rev-vdW-DF2//r2SCAN+rVV10 predicts that the reaction Hf* + 4 F* + 2 Si(CH3)3(OCH3)(g) → Hf vacancy + HfF2(OCH3)2(g) + 2 SiF(CH3)3(g) at a top Hf atom (originally bonded to 5 F and 1 O) on non-crystalline HfO₂ with 6.7 F atoms per square nanometre (1.19 nm² cell) (remark: r2SCAN+rVV10 missed its lab check on which materials etch; one patch of a glass that a learned potential made; the surface is metastable, as it has a lower form) has an overall reaction energy per atom removed of 3.15 eV.
r2SCAN+rVV10 gives the reaction Al* + 3 F* + NMe3(g) → AlF3(NMe3)(g) at the added Al atom (originally bonded to 5 F) on α-AlF3(01-12) with one added AlF3 unit (1.92 nm² cell) (remark: not checked against measurements) an overall reaction energy per atom removed of 1.39 eV.
r2SCAN+rVV10 predicts that the reaction Zr* + 4 F* + 4 Hhfac(g) → Zr vacancy + Zr(hfac)4(g) + 4 HF(g) at a top Zr atom (originally bonded to 6 F) on β-ZrF₄(1̄11) surface (1.80 nm² cell) (remark: this method missed its lab check on which materials etch) has an overall reaction energy per atom removed of 2.14 eV.
RPBE//r2SCAN+rVV10 predicts that the reaction In* + 3 F* + HBr(g) → In vacancy + InF2Br(g) + HF(g) at a top In atom (originally bonded to 6 F) on InF3(01-12) (1.17 nm² cell) (remark: r2SCAN+rVV10 missed its lab check on which materials etch) has an overall reaction energy per atom removed of 2.51 eV.
r2SCAN+rVV10 gives the reaction Hf* + 4 F* + 4 Sn(acac)2(g) → Hf(acac)4(g) + 4 SnF(acac)(g) at the added Hf atom (originally bonded to 6 F) on HfF4(100) with one added HfF4 unit (1.52 nm² cell) (remark: this method missed its lab check on which materials etch) an overall reaction energy per atom removed of 1.16 eV.
RPBE//r2SCAN+rVV10 predicts that the etch reaction GaF3(s) + 2 Hacac(g) → GaF(acac)2(g) + 2 HF(g) of solid GaF₃ [R-3c] (remark: only r2SCAN+rVV10 has a lab check's verdict) has an overall reaction energy per atom removed of 0.69 eV.
rev-vdW-DF2//r2SCAN+rVV10 gives the etch reaction LaCl3(s) + Hacac(g) → LaCl2(acac)(g) + HCl(g) of solid LaCl₃ [P63/m] (remark: only r2SCAN+rVV10 has a lab check's verdict) an overall reaction energy per atom removed of 2.58 eV.
r2SCAN+rVV10 predicts that the etch reaction NiCl2(s) + 2 PMe3(g) → NiCl2(PMe3)2(g) of solid NiCl₂ [R-3m] (remark: another spin state is close in energy) has an overall reaction energy per atom removed of -0.77 eV.
ωB97M-V//r2SCAN+rVV10 predicts that the reaction La* + 3 F* + 2 Zn(C2H5)2(g) → La vacancy + LaF(C2H5)2(g) + 2 ZnF(C2H5)(g) at a top La atom (originally bonded to 9 F) on LaF₃(0001) (1.33 nm² cell) (remark: r2SCAN+rVV10 missed its lab check on which materials etch) has an overall reaction energy per atom removed of 9.55 eV.
rev-vdW-DF2//r2SCAN+rVV10 gives the reaction Al* + 3 F* + 2 HCOOH(g) → Al vacancy + AlF(HCOO)2(g) + 2 HF(g) at a top Al atom (originally bonded to 3 F and 3 O) on surface-fluorinated α-Al₂O₃(0001), 10.2 F nm⁻² (in a rebuilt form of the surface, 1.37 nm² cell) (remark: r2SCAN+rVV10 missed its lab check on which materials etch; the starting site has a lower form; the surface has many rebuilt forms, and lower ones may exist) an overall reaction energy per atom removed of 3.94 eV.
RPBE//r2SCAN+rVV10 gives the reaction Zr* + 4 F* + 4 SiCl4(g) → Zr vacancy + ZrCl4(g) + 4 SiFCl3(g) at a top Zr atom (originally bonded to already come out onto the surface, 6.4 Å from its site, and has 6 F) on fluorinated m-ZrO₂(1̄11) with 18.0 F/nm² (in a rebuilt form of the surface, 1.33 nm² cell) (remark: r2SCAN+rVV10 missed its lab check on which materials etch; the surface has many rebuilt forms, and lower ones may exist; the surface is metastable, as it has a lower form) an overall reaction energy per atom removed of 0.02 eV.
r2SCAN+rVV10 predicts that the reaction In* + 3 HCl(g) + PMe3(g) → In vacancy holding 3 H + InCl3(PMe3)(g) at a top In atom (originally bonded to 5 O) on clean In₂O₃(111), bixbyite (D5_3) structure (1.78 nm² cell) (remark: not checked against measurements; the last uptake includes an O atom's return to its site) has an overall reaction energy per atom removed of -2.90 eV.
HSE06-D3(BJ)//r2SCAN+rVV10 predicts that the reaction Hf* + 4 F* + Hhfac(g) → HfF3(hfac)(g) + HF(g) at the added Hf atom (originally bonded to 6 F) on (100) HfF₄ with one additional HfF₄ unit (1.52 nm² cell) (remark: r2SCAN+rVV10 missed its lab check on which materials etch) has an overall reaction energy per atom removed of 1.58 eV.
ωB97M-V//r2SCAN+rVV10 gives the reaction Ga* + 3 HCl(g) + 2 PMe3(g) → Ga vacancy holding 3 H + GaCl3(PMe3)2(g) at a top Ga atom (originally bonded to 3 O) on bare (010) face of beta-phase Ga₂O₃ (1.37 nm² cell) (remark: not checked against measurements; the surface is metastable, as it has a lower form) an overall reaction energy per atom removed of -6.11 eV.
ωB97M-V//r2SCAN+rVV10 predicts that the etch reaction MgF2(s) + 2 HNMe2(g) → Mg(NMe2)2(g) + 2 HF(g) of solid MgF₂ [P42/mnm] (remark: only r2SCAN+rVV10 has a lab check's verdict) has an overall reaction energy per atom removed of 7.06 eV.
HSE06-D3(BJ)//r2SCAN+rVV10 predicts that the reaction Y* + 3 F* + HCl(g) → Y vacancy + YF2Cl(g) + HF(g) at a top Y atom (originally bonded to 3 O and 3 F) on fluorinated (111)-oriented slab of bixbyite Y₂O₃ with 3.1 × 10¹⁴ fluorine atoms per cm² (1.94 nm² cell) (remark: r2SCAN+rVV10 missed its lab check on which materials etch) has an overall reaction energy per atom removed of 8.49 eV.
RPBE//r2SCAN+rVV10 predicts that the etch reaction CoCl2(s) + en(g) → CoCl2(en)(g) (en = ethylenediamine) of bulk CoCl2 [R-3m] (remark: only r2SCAN+rVV10 has a lab check's verdict) has an overall reaction energy per atom removed of -0.71 eV.
RPBE//r2SCAN+rVV10 gives the reaction Cu* + CH3COOH(g) → Cu(CH3COO)(g) + 0.5 H2(g) at the added Cu atom (originally bonded to 3 Cu) on Cu(111) with one atom added on the surface (1.37 nm² cell) (remark: not checked against measurements) an overall reaction energy per atom removed of 1.71 eV.
ωB97M-V//r2SCAN+rVV10 predicts that the reaction Zn* + 2 F* + CH4(g) → Zn vacancy + ZnF(CH3)(g) + HF(g) at a top Zn atom (originally bonded to 4 F and 1 O) on (101̄0) surface of fluorinated wurtzite-type ZnO, 11.9 F atoms/nm² (1.34 nm² cell) (remark: r2SCAN+rVV10 missed its lab check on which materials etch; the surface is metastable, as it has a lower form) has an overall reaction energy per atom removed of 3.27 eV.
rev-vdW-DF2//r2SCAN+rVV10 gives the reaction Al* + 3 F* + 2 CH3OH(g) → Al vacancy + AlF(OCH3)2(g) + 2 HF(g) at a top Al atom (originally bonded to 4 F and 2 O) on AlOF in amorphous form (in a rebuilt form of the surface, 1.39 nm² cell) (remark: r2SCAN+rVV10 missed its lab check on which materials etch; one site of one small amorphous model) an overall reaction energy per atom removed of 5.63 eV.
ωB97M-V//r2SCAN+rVV10 gives the reaction Sn* + 4 F* + 4 HCl(g) → Sn vacancy + SnCl4(g) + 4 HF(g) at a top Sn atom (originally bonded to 6 F) on SnF₄(001) (1.65 nm² cell) (remark: r2SCAN+rVV10 missed its lab check on which materials etch) an overall reaction energy per atom removed of 2.72 eV.
HSE06-D3(BJ)//r2SCAN+rVV10 predicts that the reaction Zn* + 2 F* + HCl(g) → ZnFCl(g) + HF(g) at the added Zn atom (originally bonded to 5 F) on ZnF2(110) with one added ZnF2 unit (1.65 nm² cell) (remark: r2SCAN+rVV10 missed its lab check on which materials etch) has an overall reaction energy per atom removed of 1.42 eV.
HSE06-D3(BJ)//r2SCAN+rVV10 gives the etch reaction ScF3(s) + 2 HCl(g) → ScFCl2(g) + 2 HF(g) of solid ScF₃ [Pm-3m] (remark: only r2SCAN+rVV10 has a lab check's verdict) an overall reaction energy per atom removed of 3.83 eV.